hexagonal Cr4GaAlC2 in P-6m2, No. 187 | r2SCAN meta-GGA | volume 11.3 Å³ per atom
Pd13Pt3 in Amm2 | r2SCAN meta-GGA | volume 15.0 Å³ per atom